At the r2SCAN+rVV10//rev-vdW-DF2 level, the surface reaction SiH₂Cl₂_ad → SiH₂Cl_ad + Cl_ad on Si-terminated WSi₂(112) (tetragonal phase) in the presence of 12.9 coadsorbed O per nm² (surface cell area 1.24 nm²) (remark: the same calculation in rev-vdW-DF2 missed its lab check on clean surfaces' barriers; the barrier may be too high, as the path starts above the reactants' lowest state; the surface itself rearranges; the layer rearranges into a higher form than its reference, and a lower one may exist; may include a further rebuilding of the surface; it binds differently on the clean surface) shows a change in apparent activation energy relative to the clean surface, both measured from the gas phase of 1.68 eV.
According to r2SCAN+rVV10//rev-vdW-DF2, the reaction Ni(dmap)2* → Ni(CH3N(CH3)CH2C(CH3)O)(dmap)* + H* on Ni/Si-terminated NiSi(111) precovered with 2.6 N(CH3)2 per nm² (1.54 nm² cell, dmap: 1-dimethylamino-2-propoxide) (remark: the same calculation in rev-vdW-DF2 missed its lab check on clean surfaces' barriers; the layer rearranges into a higher form than its reference, and a lower one may exist; a lower path, on which other bonds change too, may exist; the clean surface was searched harder than the layer) has a change in apparent activation energy relative to the clean surface, both measured from the gas phase of 2.32 eV.
According to rev-vdW-DF2, the SiH₃N(CH₃)₂* → SiH₂N(CH₃)₂* + H* step on PtSi(011) with Si termination, axes b < a < c, and 6.3 Cl per nm² preadsorbed (surface cell area 1.58 nm²) (remark: this method missed its lab check on clean surfaces' barriers; it binds differently on the clean surface) has a change in apparent activation energy relative to the clean surface, both measured from the gas phase of 1.54 eV.
At the optB88-vdW//rev-vdW-DF2 level, the reaction Ta((CH3)3CN)* → Ta* + (CH3)3CN* on Al-terminated Al3Ta(110) precovered with 17.2 Al per nm² (surface cell area 1.4 nm²) (remark: the same calculation in rev-vdW-DF2 missed its lab check on clean surfaces' barriers; the barrier may be far too high, as the path may not begin at the reactant's lowest pose; the surface itself rearranges; a lower path, on which other bonds change too, may exist; the clean surface was searched harder than the layer; only an estimate, as no saddle converged) shows a change in apparent activation energy relative to the clean surface, both measured from the gas phase of 0.77 eV.
At the rev-vdW-DF2 level, the reaction CH3CH(CH2)CH3* → CH3C(CH2)CH3* + H* on Al-terminated θ-CuAl2(001) precovered with 8.2 N per nm² (1.46 nm² cell) (remark: this method missed its lab check on clean surfaces' barriers; the layer has a lower arrangement that the search missed; the surface itself rearranges; the layer rearranges into a higher form than its reference, and a lower one may exist; the search may have missed a lower arrangement of the layer; may include a further rebuilding of the surface) shows a change in apparent activation energy relative to the clean surface, both measured from the gas phase of -0.07 eV.
According to rev-vdW-DF2, the reaction Rh(acac)(cod)* → Rh(cyclo[CH2CH2CHCHCH2CHCHCH])(acac)* + H* on Rh(211) precovered with 11.2 B per nm² (1.78 nm² cell, acac: acetylacetonate, cod: 1,5-cyclooctadiene) (remark: this method missed its lab check on clean surfaces' barriers; the barrier may be far too high, as the path may not begin at the reactant's lowest pose; the clean surface was searched harder than the layer; it binds differently on the clean surface) has a change in apparent activation energy relative to the clean surface, both measured from the gas phase of 0.98 eV.
According to optB88-vdW//rev-vdW-DF2, H transfer to the surface (SiH₄* → SiH₃* + H*) on the Si-terminated NbSi₂(10-12) slab with a preadsorbed Nb layer of 16.9 atoms nm⁻² (surface cell area 1.53 nm²) (remark: the same calculation in rev-vdW-DF2 missed its lab check on clean surfaces' barriers; the surface itself rearranges; counts from the reactant's rearranged layer; the layer is metastable; the clean surface's value is doubtful) has a change in apparent activation energy relative to the clean surface, both measured from the gas phase of -1.55 eV.
At the RPBE//rev-vdW-DF2 level, H transfer to the surface (SiH₄* → SiH₃* + H*) on the Si-terminated TaSi₂(10-12) slab with a preadsorbed F layer of 19.6 atoms nm⁻² (surface cell area 1.53 nm²) (remark: the layer has a lower arrangement that the search missed; the surface itself rearranges; may include a further rebuilding of the surface; only an estimate, as no saddle converged; a reactant or product has no intact minimum; it binds differently on the clean surface) shows a change in apparent activation energy relative to the clean surface, both measured from the gas phase of 3.10 eV.
According to rev-vdW-DF2, the reaction CoH(PF3)4* → CoH(PF3)3* + PF3* on Co/Si-terminated CoSi(100) precovered with 6.4 Cl per nm² (1.56 nm² cell) (remark: this method missed its lab check on clean surfaces' barriers; the clean surface's value is doubtful) has a change in apparent activation energy relative to the clean surface, both measured from the gas phase of 1.10 eV.
At the rev-vdW-DF2 level, the reaction Ir(MeCp)(cod)* → Ir(cyclo[C(CH2)CHCHCHCH])(cod)* + H* on Ir(111) precovered with 7.4 O per nm² (1.61 nm² cell, cod: 1,5-cyclooctadiene) (remark: this method missed its lab check on clean surfaces' barriers; it binds differently on the clean surface) shows a change in apparent activation energy relative to the clean surface, both measured from the gas phase of 0.45 eV.
At the rev-vdW-DF2 level, the reaction Ru(Me-amd)2(CO)2* → Ru(Me-amd)2(CO)* + CO* on Al-terminated RuAl(100) precovered with 22.3 Ru per nm² (1.61 nm² cell, Me-amd: N,N'-dimethylacetamidinate) (remark: this method missed its lab check on clean surfaces' barriers; the program warned about an electronic state; the search may have missed a lower arrangement of the layer; it binds differently on the clean surface) shows a change in apparent activation energy relative to the clean surface, both measured from the gas phase of -5.13 eV.
At the rev-vdW-DF2 level, the elementary step SiH₂Cl₂* → SiH₂Cl* + Cl* on the EtCp-precovered (3.4 per nm²) Si-terminated CoSi₂(111) surface (surface cell area 1.49 nm²) (remark: this method missed its lab check on clean surfaces' barriers; the layer has a lower arrangement that the search missed; the clean surface was searched harder than the layer; only an estimate, as no saddle converged; the clean surface's cell may differ in width) shows a change in apparent activation energy relative to the clean surface, both measured from the gas phase of 1.31 eV.
According to r2SCAN+rVV10//rev-vdW-DF2, the reaction H2* → 2 H* on Si-terminated NiSi2(111) precovered with 13.0 Ni per nm² (1.15 nm² cell) (remark: the same calculation in rev-vdW-DF2 missed its lab check on clean surfaces' barriers; it binds differently on the clean surface) has a change in apparent activation energy relative to the clean surface, both measured from the gas phase of -0.98 eV.
According to optB88-vdW//rev-vdW-DF2, the elementary step MoOF₄* → MoOF₃* + F* on Si-covered Mo(110) with 10.7 preadsorbed Si atoms per nm² (surface cell area 1.12 nm²) (remark: the same calculation in rev-vdW-DF2 missed its lab check on clean surfaces' barriers; it binds differently on the clean surface) has a change in apparent activation energy relative to the clean surface, both measured from the gas phase of 2.65 eV.
At the r2SCAN+rVV10//rev-vdW-DF2 level, the reaction Ru(acac)3* + O* → Ru(CH3C(O)CHC(CH2)O)(acac)2* + OH* on Ru(10-15) precovered with 5.9 O per nm² (1.69 nm² cell, acac: acetylacetonate) (remark: the same calculation in rev-vdW-DF2 missed its lab check on clean surfaces' barriers; the layer rearranges into a higher form than its reference, and a lower one may exist; the search may have missed a lower arrangement of the layer; the clean surface's cell may differ in width) shows a change in apparent activation energy relative to the clean surface, both measured from the gas phase of 3.40 eV.
At the optB88-vdW//rev-vdW-DF2 level, the reaction Ti(N(CH3)2)3(Cp)* → Ti(CH3NCH2)(N(CH3)2)2(Cp)* + H* on Si-terminated C54-TiSi2(111) precovered with 4.4 I per nm² (surface cell area 1.82 nm²) (remark: the same calculation in rev-vdW-DF2 missed its lab check on clean surfaces' barriers; it binds differently on the clean surface) shows a change in apparent activation energy relative to the clean surface, both measured from the gas phase of 0.05 eV.